Simulation summary

Calculations on the LaSeSn (1 0 0) surface (I4/mmm) (film thickness 6.3 Å) with DFT-LDA (remark: doubtful: it includes the strain energy of another functional's geometry) yield a γ_surf of 0.98 J/m2.

Calculations on the (100) surface of Ba2MgP2 (Cmc21) (8.9 Å film) with r2SCAN meta-GGA yield a γ_surf of 0.85 J/m2.

Calculations on a neutral Na vacancy (site 1 of 2) in Na2AgSbCl6 (R3) (40-atom cell, from the pure elements) with SevenNet-l3i5 (machine-learned potential) yield an E_form of 2.98 eV.

Calculations on substitutional Bi on the Cu site in CuO3Sr2 (Immm) (1-in-5 replacement) with N12 (remark: doubtful: it includes the strain energy of another functional's geometry) yield a substitution energy E_sub of 0.73 eV.

Calculations on the Cd3Mg2S4Te (11-20) surface (R3m) (film thickness 4.2 Å) with PET-OMat-S (machine-learned potential) yield a γ_surf of 0.27 J/m2.

With SOGGA, we obtain for a slab cut parallel to the (010) plane of AgAu2GeSr (~9 Å slab cut parallel to {100} of the tetragonal parent structure, with Si occupying the outermost Ge sites) a DOS within ~0.2 eV of EF of 0.422 states/eV per atom.

Calculations on HfGeO4 (I41/amd) with HSE06 hybrid DFT yield a conduction-band effective mass of 0.47 mₑ.

Calculations on a neutral O vacancy (site 1 of 3) in Sr2CuB2O6 (P21/c) (44-atom cell) with DFT (PBEsol) yield a mean outward NN displacement Δr around the defect of -0.365 Å and a maximum host-atom displacement of 1.873 Å.

With DFT (PBEsol), we obtain for the NbSbZr (1 0 0) surface (Pnma) (film thickness 7.3 Å) a work function of 3.08 eV.

With r2SCAN meta-GGA, we obtain for the delta-AlLiO2 (1 1 0) surface (film thickness 8.2 Å) a VBM depth below vacuum of 6.04 eV.

Calculations on substitutional Bi on the As site (6-fold site) in As2La2Pt (P63/mmc) (1-in-12 replacement) with HSE06 hybrid DFT yield a substitution energy E_sub of 1.20 eV.

With DFT-LDA, we obtain for the (110) surface of HfPd2Ag (P4/mmm) (12.0 Å film) (remark: doubtful: it includes the strain energy of another functional's geometry) a γ_surf of 1.80 J/m2.